1. BeF₆Ni [P1̄]: DFT (r2SCAN) energy of formation -2.27 eV per atom
2. CaSi₃Th [Cmcm]: r²SCAN+rVV10 energy of formation -0.62 eV per atom
3. Al₄AuGe₂La [R3̄m]: DFT (r2SCAN) energy of formation -0.55 eV per atom
4. CaHBr [P4/nmm]: DFT (r2SCAN) energy of formation -1.53 eV per atom